corundum-type In2O3 in R-3c, no. 167 by LDA -> computed lowest direct bandgap 1.103 eV; vs expt.: In2O3 (cubic, Ia-3): band gap = 2.8 eV
chalcopyrite CuGaS2 in I-42d, started as I-42d by revPBE+D3(BJ) -> heat of formation -0.71 eV/atom
Nb2CN in Pm, -2% biaxial strain in the (100) plane by r2SCAN -> N(E) within ~0.4 eV of EF 0.351 states/eV per atom, total energy per atom referenced to zero strain 16.10 meV per atom, mean in-plane stress σ∥ (positive = tensile) -11.94 GPa
PbZnO2 in P4mm, no. 99, at 3 GPa by PET-MAD-S 1.6 (machine-learned potential) -> mean atomic volume 15.3 Å³/atom
TaNb2TiO8 in Pm, no. 6 by r2SCAN -> mean atomic volume 11.5 Å³/atom
ZnMg2O3 in I4/mmm, no. 139, +0.8% uniaxial strain along [100] by SevenNet-0 (machine-learned potential) (remark: without LO-TO splitting) -> top zone-centre optical mode 552 cm-1
SnSi4C5 in I-4m2, -1.5% biaxial strain in the (100) plane by LDA (remark: doubtful) -> electron effective mass 0.38 mₑ
Co6ZrSi6 in P6/mmm, no. 191 by MACE-MPA-0 (machine-learned potential) -> G_VRH 106.0 GPa, Young's modulus (Voigt–Reuss–Hill average) 270.7 GPa, single-crystal elastic constant C11 333.4 GPa, single-crystal elastic constant C12 131.4 GPa, single-crystal elastic constant C13 110.4 GPa, single-crystal elastic constant C33 463.6 GPa